Computed values

TaAu₅(101̄0) slab (space group P6̄2m, No. 189), 12.8 Å thick layer by PBEsol → γ_surf 1.52 J/m2